Computed values

- Li2PtS2 (Cmc21): r²SCAN electron band mass 0.64 m0
- YZr₂N₃ (I4/mmm): SevenNet-0 (machine-learned potential) mean atomic volume 13.1 Å³/atom
- Cd₂Al (Cmmm), on the lattice of Zn2Al: r²SCAN average distance from each atom to its closest neighbor 2.737 Å, mean distance d_avg of the 12 nearest atoms from the Cd site 2.774 Å
- Fe₃Cu₄Ga (P4/mmm): HISS (remark: doubtful: the cell isn't fully relaxed) near-Fermi-level density of states (DOS, window half-width ≈ 0.2 eV) 0.295 states/eV per atom, spin polarization near EF -25.40 %, maximum spin magnetic moment on a single atom 3.422 μB
- Mg₃PtPd₂ (P4/mmm): r²SCAN length of lattice vector a 3.019 Å, unit-cell parameter c 10.26 Å, density 8.538 g/cc, average distance from each atom to its closest neighbor 2.728 Å, mean Pt–neighbor distance (12 nearest neighbors) 2.823 Å
- InGa₂BAs₃P (Cm): vdW-DF2 (remark: doubtful: it includes the strain energy of another functional's geometry) ΔE_mix vs. Cm InGa₂BAs₄ and Cm InGa₂BP₄ 9.729 meV atom⁻¹
- MnAl₂Te₄ (I4̄2m), +1.12% shear strain between [001] and [110]: DFT-LDA maximum spin magnetic moment on a single atom 4.038 μB
- stannite Cu2ZnSiTe4 (I-42m), +2.4% biaxial strain in the (100) plane: r²SCAN (remark: without LO-TO splitting) top zone-centre optical mode 340 cm-1
- In3Ga2Al2Sb7 (I-4m2): vdW-DF-cx (remark: doubtful: the gap is so narrow that the bands may be crossed or inverted) theoretical energy gap 0.02 eV
- CaHfNb₂B₈ (Immm): DFT-LDA near-Fermi-level density of states (DOS, window half-width ≈ 0.4 eV) 0.157 states/eV per atom
- WPt (Pmma): HSE near-Fermi-level density of states (DOS, window half-width ≈ 0.4 eV) 0.409 states/eV per atom, polycrystalline shear modulus in the Voigt-Reuss-Hill approximation 172.7 GPa, E_VRH 441.6 GPa, highest Gamma-point phonon wavenumber of the calculated cell 193.9 cm-1, polycrystalline Poisson's ratio ν (Hill average) 0.279, polycrystalline longitudinal elastic wave velocity vl 5.198 km/s
- Na2In3Cl5 (C2/m): BLYP orientationally averaged effective hole mass (harmonic average) 1.559 m0
- Co₂AgAl (P3m1), +2% uniaxial strain along [1-100], other dimensions held: HSE magnetic moment per atom 1.04 μ_B/atom
- BiCuO₂ (P6₃/mmc), on the lattice of YCuO2: r²SCAN lowest optical-branch frequency at the BZ center (negative for an imaginary mode) -28.41 cm-1
- Pb₂ZnSeTe₂ (I4̄m2): r²SCAN (remark: without LO-TO splitting) top zone-centre optical mode 165 cm-1
- Cd2SnSiP4 (I-4), +2.4% biaxial strain in the (110) plane, other dimensions held: HSE theoretical energy gap 1.65 eV
- PbO₂ (Pnnm), at 1.5 GPa: WC (remark: doubtful: the gap is so narrow that the bands may be crossed or inverted) theoretical direct band gap 0.054 eV
- In₃Ga₃N₂P₂As₂ (P1): GGA-PBEsol near-Fermi-level density of states (DOS, window half-width ≈ 0.4 eV) 0.089 states/eV per atom, polycrystalline shear modulus in the Voigt-Reuss-Hill approximation 40.30 GPa, E_VRH 104.1 GPa, highest Gamma-point phonon wavenumber of the calculated cell 537.3 cm-1, ΔE_mix vs. Cm Ga₃NPAs and Cm In₃NPAs 54.20 meV atom⁻¹, polycrystalline Poisson's ratio ν (Hill average) 0.292
- F (P6₃/m), at 2 GPa: evGW@r2SCAN theoretical direct band gap 13.64 eV
- RbK₂LaBr₆ (R3), +0.5% biaxial strain in the (0001) plane: N12-SX theoretical energy gap 5.84 eV
- CaO₂ (C2/c), +1% uniaxial strain along [010]: r²SCAN length of lattice vector a 7.070 Å, unit-cell edge length b 3.593 Å, unit-cell parameter c 6.670 Å, density 3.228 g/cc, average distance from each atom to its closest neighbor 1.789 Å, min. O–1NN distance 1.490 Å [experimental value: unstrained CaO2 (I4/mmm): density 3.23 g/cm³]
- Zr₂Al (I4/mcm), on the lattice of Zr2Si: r2SCAN+rVV10 theoretical energy gap 0.00 eV [experimental value: unstrained Zr2Al (phase not stated): band gap 0 eV (metallic, no gap)]
- MgCu₂GeSe₄ (I4̄2m): r²SCAN mean atomic volume 22.6 Å³/atom
- Ag2ZnSiS4 (Pc): GGA-PBEsol ΔHf -0.52 eV atom⁻¹